Simulation summary

| crystal | symmetry | system | functional | remark | result |
|---|---|---|---|---|---|
| CdSiF6 | R-3 | - | PBEsol | - | Voigt–Reuss–Hill shear modulus 21.79 GPa; E_Hill 50.84 GPa; elastic stiffness constant C11 50.64 GPa; elastic stiffness constant C12 -3.10 GPa; elastic stiffness constant C13 20.89 GPa |
| CsIO3 | R3m | (0001) in-plane biaxial strain of -2.4% | mBJ | - | conduction-band effective mass 0.59 m_0 |
| ordered In0.6Ga0.4N | I-4m2 | - | MACE-MPA-0 (machine-learned potential) | - | lowest zone-center optical phonon frequency (negative if imaginary) 76.73 cm⁻¹ |
| ZrSn2S4Se2 | Cm | uniaxially strained by +1.6% along [010] | TASK | doubtful | directionally averaged hole effective mass (harmonic mean) 0.518 m_0 |